With r2SCAN+D4, we obtain for HgSb$_4$Te$_7$ (P$\bar{3}$m1) a magnetic moment of 0.00 Bohr magnetons per atom.